{"compound": "AgPO3", "space_group": "R-3", "method": "DFT (r2SCAN)", "remark": "doubtful", "harmonic average of the effective mass of holes over crystal directions [m_e]": 1.539}
{"compound": "In3Al4P4Bi3", "space_group": "R3m", "method": "v2-sregTM", "average DOS within approximately ±0.4 eV of the Fermi level [states/eV per atom]": 0.282}
{"compound": "Mg3Sc2O6", "space_group": "R3m", "system": "in the unit cell of Mg3Ga2O6", "method": "DFT (PBEsol)", "harmonic average of the effective mass of holes over crystal directions [m_e]": 1.261}
{"compound": "KAgF2", "space_group": "Pmma", "method": "HSE12s", "calculated minimum direct energy gap [eV]": 3.632}
{"compound": "NbMo2Si3C6", "space_group": "P3m1", "method": "DFT (PBEsol)", "average DOS within approximately ±0.4 eV of the Fermi level [states/eV per atom]": 0.356}
{"compound": "ordered Ga0.5Al0.5As", "space_group": "C2/m", "method": "B3LYP", "calculated energy gap [eV]": 1.2}
{"compound": "MgIn2S4", "space_group": "I422", "system": "pressurized to 4 GPa", "method": "DFT (PBEsol)", "median optical transition energy [eV]": 4.654}
{"compound": "Ir3Pt2Al5", "space_group": "P4/mmm", "system": "biaxially strained by -2% in the (001) plane", "method": "MACE-MPA-0 (machine-learned potential)", "mean atomic volume [Å3/atom]": 14}
{"compound": "Ag3Cu7", "space_group": "C2/m", "method": "DFT (PBEsol)", "calculated energy gap [eV]": 0.0}
{"compound": "1T-SnSe2", "method": "DFT (PBEsol)", "median optical transition energy [eV]": 3.613}
{"compound": "NaPbRhH6", "space_group": "F-43m", "method": "WC", "mean atomic volume [Å3/atom]": 11}
{"compound": "Mo4SSe6Te", "space_group": "Cm", "method": "r²SCAN+D3(BJ)", "formation energy from the elements [eV per atom]": -0.7}